{"formula": "Hf₃B₂N", "sg": "P3̄m1, trigonal", "case": "+2.4% strain along [0001], no Poisson relaxation", "xc": "r²SCAN", "mean distance to the nearest neighbour [Å]": 2.368, "shortest distance from B to its first shell of neighbours [Å]": 2.396, "longest distance from B to its first shell of neighbours [Å]": 2.397}